Computed values

[r2SCAN+rVV10] surface-hydroxylated m-HfO₂(001) (7.6 OH_br/nm²), Cl atom (bonded to Cl, and to Hf of the surface; accepting an H bond from O) of intact adsorbed Cl2, at a coverage of 0.95/nm²: bonded Cl–Cl distance = 2.07 angstrom, Cl–Hf bond length to the surface = 2.80 angstrom, length of the hydrogen bond accepted from oxygen, measured between H and the acceptor = 2.30 angstrom, vertical position with respect to the top non-H surface atom prior to adsorption = 1.4 angstrom
[DFT (r2SCAN)] a-InGaZnO (In:Ga:Zn = 3:2:1), In atom (bonded to 5 O; to 6 O without the defect; 2.30 Å from the defect) at an O vacancy holding one H (charge -1; as H on metal; the missing O was bonded to 2 In and 1 Ga; nearest metals Ga at 1.9 Å, In at 2.3 Å, In at 2.3 Å, In at 3.3 Å and In at 3.5 Å) (remark: not checked against measurements; a learned potential made the glass; it may ionize in a larger cell; metals trap two of the electrons, and in HSE06 such forms are almost never as stable as charge +1; without the cell's charged background, about 0.2 eV higher per unit of positive charge; with the core hole its sign may differ): initial-state In 1s core-level binding energy shift relative to the In average in the defect-free film = 0.04 eV, initial-state In 1s core-level binding energy shift relative to the same atom in the defect-free structure = -0.05 eV